First-principles data

initially bare TiN(100), with N replaced by 3 F at 5.6 per nm², recoil ejection of F from the surface, 10.77 eV F recoil perpendicular to and away from the surface, site 2.81 Å below the outermost atom, 3 F–Ti surface bonds, cell area 0.71 nm², 0 K, one run / r²SCAN molecular dynamics / net upward shift of the fluorine atom 47.58 fs into the trajectory: 3.57 Å / net upward shift of the fluorine atom 56.26 fs into the trajectory: 4.02 Å / net upward shift of the fluorine atom 67.34 fs into the trajectory: 4.55 Å / net upward shift of the fluorine atom 77.07 fs into the trajectory: 5.00 Å / net upward shift of the fluorine atom 89.36 fs into the trajectory: 5.54 Å
gas-phase fragmentation of the GaCl2(NiPr2)⁻ anion to GaCl2⁻ and neutral NiPr2 / ωB97M-V//ωB97X-D3(BJ) (remark: not checked against measurements) / D(0 K): 1.18 eV
interstitial O near the interface of Hf0.5Zr0.5O2/SiO2 on Si(001), 1.9 Å into the amorphous Hf0.5Zr0.5O2 from interface 2, the first interface of SiO2 with Hf0.5Zr0.5O2, bonded to 2 Hf + 1 O at charge 0, bonded to 2 Hf + 1 Zr at charge -2 / HISS (remark: one site in one model; one charge is only metastable; the same calculation in HSE06 missed its lab check) / thermodynamic charge-state transition energy (0/-2) from the top of the silicon valence band: -1.19 eV
single Zr-for-Ru substitution in the uppermost atomic plane of Ru(10-11) / BEEF-vdW on rescaled rev-vdW-DF2 geometries (remark: the same calculation in rev-vdW-DF2 missed its lab check on pure metals) / formation energy of substitutional Zr on the Ru site (referenced to the elemental solids): -1.70 eV / E_seg (vs. equivalent site 4.4 Å deep, negative when this site is preferred): -1.20 eV
V-doped 2H-MoTe2 (P63/mmc, 12.5% of Mo sites substituted, 1.6×10²¹ cm⁻³), bulk layered host at its undoped r2SCAN+rVV10 lattice constants, regularly spaced neutral dopants, without spin-orbit effects / HSE06 on r²SCAN+rVV10 geometries (remark: not checked against measurements; the valence band edge is ill-defined) / doping-induced shift of the lowest level of the split valence band edge (minority spin): -0.405 eV / VBM spectral weight in the lowest of its split levels (minority spin): 33 % / doping-induced shift of the second-lowest level of the split valence band edge (minority spin): 0.316 eV / spectral weight of the 2nd-lowest sublevel of the split VB edge for minority spin: 61 %
formation of Ru(CO)3* and CO* from Ru(CO)4* on the Al-terminated (100) face of RuAl precoated with aluminum at 14.9 at./nm², 1.07 nm² surface supercell / optB88-vdW//rev-vdW-DF2 (remark: the same calculation in rev-vdW-DF2 missed its lab check on clean surfaces' barriers; the layer is metastable) / barrier height from the adsorbed reactant to the transition state: 0.05 eV / transition-state energy referenced to the vapour-phase reactant: -3.18 eV
Co_2 cluster supported on bare rutile TiO2(110), lowest-lying isomer found, unreacted with the support / HSE06+D3(BJ)//r²SCAN+rVV10 (remark: the same calculation in r2SCAN+rVV10 missed its lab check; an atom lies within the surface; the lowest form lies wholly beneath the top layer; another search's cluster is lower in this method; depends on the slab's thickness) / Eb = (E_slab + n E_atom − E_cluster/slab)/n: 2.15 eV
reaction Al(N(CH3)2)2(Me-amd)* → Al(N(CH3)2)2* + Me-amd* on Al-terminated NiAl(100), Me-amd: N,N'-dimethylacetamidinate / r²SCAN+rVV10//rev-vdW-DF2 (remark: the same calculation in rev-vdW-DF2 missed its lab check; the barrier may be far too high, as the path may not begin at the reactant's lowest pose) / barrier height from the adsorbed reactant to the transition state: 0.82 eV / transition-state energy referenced to the vapour-phase reactant: -3.55 eV
4-layer stack of GaS in AbbA CaaC AccA CbbC stacking, stacking written from the bottom layer up, anion sites capitalized / HSE06-D3(BJ) on r²SCAN+rVV10 geometries (remark: not checked against measurements) / Δφ (electrostatic potential in vacuum, above minus below): 0.0 mV / 2D polarization Pz (+z upward, normal to the layers): 0.000 pC/m
initially bare NiSi(010), in the setting Pnma, whose b is the shortest axis, after adsorbing 7.1 S per nm², reaction H2S(g) → S(surface) + H2(g), 1.13 nm² cell / RPBE//r²SCAN+rVV10 (remark: not checked against measurements; a rebuilt layer, which a real surface needn't reach; the starting surface has a lower form) / coverage-averaged reaction energy, 0 → this coverage: -1.09 eV
dimer-reconstructed (100) face of Si0.5Ge0.5 with OH bound to each dimer's silicon atom and H to its germanium partner, alternating sides along the row, etch step (*GeH)(*Si)2Si(OH) + HF(g) + HF(g) → (*GeH)(*Si)SiF(OH) + *SiH + HF(g) (HF breaking the Si-Si back bond, with a second HF as the proton's relay), target Si bound before the step to O at 1.66 Å, Ge at 2.47 Å and two Si neighbours at 2.35 and 2.36 Å, 2.35 Å bond severed, in-plane cell area 1.22 nm² / HSE06-D3(BJ)//r²SCAN+rVV10 (remark: its k-points omit Γ, so the gap may be too wide; one random arrangement of the alloy) / calculated E_gap (thin slab, incl. surface states, before reaction): 1.89 eV / E_HOMO (slab, before reaction, vs. vacuum): -4.99 eV / lowest unoccupied level of the slab relative to the vacuum level before reaction: -3.10 eV / calculated HOMO–LUMO gap of the thin slab after the step (including surface states, any gaseous product removed): 2.05 eV / E_HOMO of the reacted slab (E_vac = 0, any gas product removed): -5.22 eV / E_LUMO of the reacted slab (E_vac = 0, any gas product removed): -3.17 eV
m-hafnium dioxide, Ti_Hf-F_O associate, O site surrounded by 3 Hf atoms averaging 2.08 Å away, m_tot(q = +1) = 0 μB, m_tot(q = 0) = 1 μB, q = 0 not in its ground-state configuration / DD-r²SCAN / mass-weighted lattice relaxation ΔQ between the +1 and 0 charge states: 1.81 amu^½ Å / maximum atomic displacement between charge states +1 and 0: 0.14 Å
zirconium orthosilicate in I41/amd, no. 141, V_O-F_O associate, charge -2, spin 1/2, about Cs symmetry, nucleus: Zr with 7 O at 2.23 to 2.79 Å and 1 Si at 2.52 Å, with the most spin / PBEsol on HSE06 geometries (remark: not checked against measurements) / quadrupole interaction constant eQV_zz/h for zirconium-91: 8.26 MHz
amorphous mixed oxide of indium, gallium and zinc in the atomic proportions 2:1:1, O atom (bonded to 3 In and 1 Ga at 1.95 to 2.26 Å), non-defective cell, melt-quench realization 8 / DFT-r2SCAN (remark: such values missed their lab check; a learned potential made the glass; the sign means little, as η is near 1) / ¹⁷O QCC (C_Q): 1.91 MHz / quadrupole asymmetry parameter η: 0.98
α-cristobalite SiO2(101) surface with 4.9 single silanol groups per nm², band of the O-H stretch of hydrogen-bonded OH bonded to Si (one mode per cell) at the reacting site after the step O-SiMe3* + ZrCl4 → O-ZrCl3* + SiMe3Cl (earlier: SiMe3(NMe2) binds at O-H and loses NMe2 as HNMe2), 1.6 nm² supercell / rev-vdW-DF2 (remark: the product may have lower forms) / d_avg of the bonds involved in the stretching mode: 0.982 Å
the aqueous oxidation of the Si-Si bond of SiF-Si at a corner of a ten-atom cage cut from silicon and capped with H, as on a (111) face (a cluster model of silicon) by peracetic acid with HF, 3 further explicit waters, etchant at 1 mol/L, its parts already together, multistep oxidation / LC-ωPBE-D3(BJ)/SMD//B3LYP-D4 (remark: this method missed its lab check; the change with temperature is unreliable) / log₁₀(k_TST/s⁻¹) per bond (80 °C, [preassociated etchant] = 1 M): -3.9